Calculated properties

DFT (r2SCAN) predicts that interstitial H at the Σ3 (112)[1-10] symmetric tilt grain boundary in diamond-cubic Si (q = +1, areal solute density of 1 per 1.45 nm²) (remark: not checked against measurements; no finite-size charge correction) has a segregation energy at the most stable site, relative to an interstitial site in bulk Si (negative = favorable segregation) of -0.46 eV.